Calculated properties

amorphous InGaZnO4, O atom (neighbours Ga at 1.86 Å (which has 4 O), Ga at 1.92 Å (5 O), Zn at 2.20 Å (5 O), In at 2.22 Å (6 O)), defect-free, quenched sample 3, 1 eV broadening, energy scale calibrated to ZnO's measured peak | r²SCAN with a full core hole (remark: not checked against measurements; a learned potential made the glass) | peak cross-section of the O K-edge absorption (1st of 3 peaks): 1.44 Mb | peak cross-section of the O K-edge absorption (2nd of 3 peaks): 0.95 Mb | peak cross-section of the O K-edge absorption (3rd of 3 peaks): 0.44 Mb